Computed values

r2SCAN+D3(BJ) gives the V_O (q = 0) defect (next to 2 Ti) in Ba3 O9 Sn1 Ti2 in Cmm2 (simulation box of 30 atoms) a total spin magnetic moment of the cell of 2 Bohr magnetons and a maximum local spin moment of 0.264 Bohr magnetons.
PBEsol+DMFT predicts that the V_Mn (q = 0) defect in Ga5 Mn1 Zr1 in P4/mmm (simulation box of 28 atoms) has a long-time d-shell moment in the paramagnet (maximum over sites) of 1.665 Bohr magnetons and a maximum short-time (τ = 0) d-shell moment of 2.460 Bohr magnetons.
DFT-HSE06 gives the Cu1 Ga1 La1(10-10) surface in P-62m (18.2 Å thick film) an electron work function of 2.7 eV.
DFT-HSE06 gives Ag1 Ga2 Pt2 in P4/mbm a density of states within about 0.4 eV of the Fermi energy of 0.175 states/eV per atom.
MS-PBEl gives the (11-20) surface of IrO3 in R-3c (12.0 Å film) a density of states within about 0.2 eV of the Fermi energy of 0.499 states/eV per atom.
HISS predicts that the Cd1 Ge1 K2 O4(100) surface in I-4 (5.9 Å thick film) has a theoretical energy band gap of 4.3 eV.
PET-OMAD-S (machine-learned potential) gives SrYSb in I4/mmm a formation enthalpy of -0.9 eV atom⁻¹.
DFT-PBEsol gives Al10 Co4 Ir1 Ni3 Pt2 in Cm an average distance between Ni and its 8 nearest neighbours of 2.490 Å and an average distance between Ir and its 8 nearest neighbours of 2.569 Å.
PET-OMAD-S (machine-learned potential) gives CaIrB in C2/m (remark: doubtful) a volume of 18 Å³/atom.
DFT-r2SCAN gives Be1 Cs4 P2 in R-3m a lattice parameter a of 6.108 Å and a unit cell dimension c of 26.56 Å.
PET-MAD-S 1.6 (machine-learned potential) gives the As_i (q = 0) defect in Al6 As5 Ga2 Sb3 in Cm (48-atom cell, chemical potentials of the pure elements) a ΔEf of 2.6 eV.
BEEF-vdW gives the Br4 H1 K5(110) surface in I4/mmm (13.0 Å thick film) an EA of 1.7 eV.
DFT-PBEsol predicts that the V_Th (q = 0) defect in Fe2 Ge2 Th1 in I4/mmm (simulation box of 25 atoms) has a mean outward relaxation of the nearest neighbours around the defect of 0.005 Å and a greatest distance moved by any host atom of 0.072 Å.
DFT-r2SCAN predicts that Mg2 Sn5 in P4/mbm (remark: doubtful: it includes the strain energy of another functional's geometry) has a formation enthalpy of 0.0 eV atom⁻¹.
DFT-HSE06 predicts that the Cr2 La1 P2(101) surface in I4/mmm (7.1 Å thick film) (remark: doubtful: it includes the strain energy of another functional's geometry) has a surface energy σ of 1.1 J m⁻².
AM05 predicts that the V_Pt (q = 0) defect (site 5 of 5) in Ag1 Al7 Pt5 Ru2 in Cm (simulation box of 45 atoms) has a density of states within about 0.4 eV of the Fermi energy of 0.479 states/eV per atom.